Calculated properties

* RbBr3 [P2/m]: DD-r2SCANH with spin-orbit coupling DD-r2SCANH minimum direct gap minus fundamental gap 0.07 eV
* BiNaO2 [C2/c]: DD-r2SCANH with spin-orbit coupling DD-r2SCANH minimum direct gap minus fundamental gap 0.00 eV
* AcLaF6 [P-6m2]: DD-r2SCANH with spin-orbit coupling DD-r2SCANH minimum direct gap minus fundamental gap 0.00 eV
* TiLi2H6 [P-62m]: DD-r2SCANH DD-r2SCANH minimum direct gap minus fundamental gap 0.31 eV
* NaCl-type CsI: DD-r2SCANH with spin-orbit coupling DD-r2SCANH minimum direct gap minus fundamental gap 0.00 eV
* HgBiAgI6 [R3]: DD-r2SCANH with spin-orbit coupling DD-r2SCANH minimum direct gap minus fundamental gap 0.13 eV
* LiClF2 [C2]: DD-r2SCANH DD-r2SCANH minimum direct gap minus fundamental gap 0.10 eV
* SrBaNH [R-3m]: DD-r2SCANH with spin-orbit coupling DD-r2SCANH minimum direct gap minus fundamental gap 0.00 eV
* CuCsO2 [Immm]: DD-r2SCANH with spin-orbit coupling DD-r2SCANH minimum direct gap minus fundamental gap 0.30 eV
* NaCl-type NaI: DD-r2SCANH with spin-orbit coupling DD-r2SCANH minimum direct gap minus fundamental gap 0.00 eV
* MgGa2SiN4 [I-42m]: DD-r2SCANH with spin-orbit coupling DD-r2SCANH minimum direct gap minus fundamental gap 0.17 eV
* Cs2SiP2 [Ibam]: DD-r2SCANH with spin-orbit coupling DD-r2SCANH minimum direct gap minus fundamental gap 0.27 eV